Calculated properties

At the DFT (PBE) level, K₂ICl in P4/mmm shows a hole effective mass mh* harmonically averaged over directions of 1.198 m_0 and an E_mix (ref. KCl and KI, both Fm-3m) of 48.00 meV per atom.
According to DFT (r2SCAN), Ga2AlN3 in P3m1 has a hole effective mass mh* harmonically averaged over directions of 0.486 m_0.